First-principles data

formula & symmetry & system & method & remark & isotropic ²⁹Si hyperfine coupling a [MHz] & axial ²⁹Si hyperfine coupling b (A∥ = a + 2b) [MHz] \\
\hline
4H-silicon carbide & - & pair made of a carbon interstitial and a scandium dopant on a silicon site (C$_{\mathrm{i}}$–Sc$_{\mathrm{Si}}$), 4H polytype, charge -2, spin 1/2, on the quasi-cubic site of Si, about Cs symmetry, nucleus: Si with 4 C at 1.86 to 1.89 Å, 4.41 Å from the atom with the most spin, mean of 2 alike & DD-PBE0 on HSE06 geometries & the isotropic part lacks core polarization & -12.4 & -1.53 \\
diamond cubic silicon & Fd$\bar{3}$m & pair made of the chromium interstitial and a gold substitutional (Cr$_{\mathrm{i}}$–Au$_{\mathrm{Si}}$), charge -1, spin 2, about Cs symmetry, nucleus: Si with 4 Si at 2.32 to 2.44 Å and 1 Cr at 2.49 Å, 2.49 Å from the atom with the most spin, mean of 2 alike & DD-PBE0 on HSE06 geometries & sensitive to the k-mesh; the isotropic part lacks core polarization & 8.00 & 1.43 \\